Simulation summary

| Formula | Space group | Method | Remark | E<sub>form</sub> [eV per atom] |
|---|---|---|---|---|
| BaSr3Te4 | Cmmm | PBEsol | - | -1.7 |
| YAu2Mg2 | I4/mmm | r2SCAN+SOC | - | -0.7 |
| ordered Cs<sub>0.25</sub>Rb<sub>0.25</sub>Li<sub>0.5</sub>Cl | Amm2 | r²SCAN | - | -2.2 |
| Ti6InBi | P-6m2 | MS-PBEl | - | -0.2 |
| Cd2 Cu5 O7 | R3m | PBEsol | - | -0.6 |
| Hf2 S4 Se1 Sn1 Te1 | Cm | r²SCAN | doubtful: it includes the strain energy of another functional's geometry | -1.2 |
| ordered RhAsSe<sub>0.5</sub>S<sub>0.5</sub> | P2<sub>1</sub> | PET-OMAD-S+D3(BJ) (machine-learned potential) | - | -0.7 |
| Nb3 Ru1 | Pm-3n | r²SCAN | - | -0.2 |
| ordered Mg<sub>0.5</sub>Cd<sub>0.5</sub>SnSb<sub>0.5</sub>As<sub>1.5</sub> | Cm | r²SCAN | - | -0.2 |
| Ca1 Lu1 Zn4 | F-43m | LDA | - | -0.3 |
| S2 Sc2 Te1 | P-3m1 | PBEsol | - | -1.6 |
| B1 Ga1 In1 Sb3 | Cc | LDA | - | 0.1 |
| Sn2TiS2Se4 | P3m1 | LDA | doubtful: it includes the strain energy of another functional's geometry | -0.6 |
| Pt4 Sc1 Y3 | P4/mmm | vdW-DF-cx | - | -1.2 |
| NbMo2Si6 | C222 | LDA | - | -0.6 |
| Cs1 Ga1 Se2 | C2 | BLYP | doubtful: it includes the strain energy of another functional's geometry | -1.0 |